[HSE06@PBE] LiO₄I [I4₁/a, no. 88], freestanding sheet, 4L: theoretical VBM–CBM gap = 3.7 eV
[MACE-MPA-0 (machine-learned potential)] AlInGa₂O₆ (aluminum indium gallium oxide) [Cm, no. 8]: Debye temperature derived from elastic moduli = 440.4 K